{"compound": "V3Ga2C2", "space_group": "P63/mmc", "system": "(0001) surface, sites: 2", "method": "the study of adsorption in the RPA (on RPBE's orbitals and structures)", "E_top − E_other for CO (RPA, most favorable other site) [eV]": 0.11}
{"compound": "Ti5Si", "space_group": "R32, no. 155", "system": "(02-21) face", "method": "DFT-r2SCAN", "WF [eV]": 3.66}